Simulation summary

Calculations on the reaction O-SiMe2(OMe)* + H2O → O-SiMe2(OH)* + MeOH (co-reactant's ligand exchange; following O-H* + SiMe2(OMe)2 → O-SiMe2(OMe)* + MeOH; the grafted Si is bonded to one O of the surface) on hydroxylated α-cristobalite SiO2(101) (single silanols, 4.9 OH/nm²) (1.63 nm² surface cell) with transition-state theory on RPBE//r2SCAN+rVV10 (remark: r2SCAN+rVV10 missed its lab check on barriers; a higher saddle may lie on the way) yield a common logarithm of the rate coefficient in s⁻¹ for reaction from the adsorbed state at T = 300 °C of -1.7 and a common logarithm of the rate coefficient in s⁻¹ for reaction from the adsorbed state at T = 400 °C of 0.2.